With r2SCAN meta-GGA, we obtain for neutral antisite Ca on the Cd sublattice in CaPdCd (Pnma, #62) (pure-element reservoirs, 24-atom supercell) a defect formation enthalpy ΔHf of 0.39 eV.